Simulation summary

According to LDA, Cu$_{2}$Ni$_{4}$IrCo (space group I4/mmm) has an average DOS within approximately ±0.4 eV of the Fermi level of 1.230 states/eV per atom, a spin polarisation in the vicinity of the Fermi level of -20.28 % and a maximum local spin moment of 1.490 Bohr magnetons.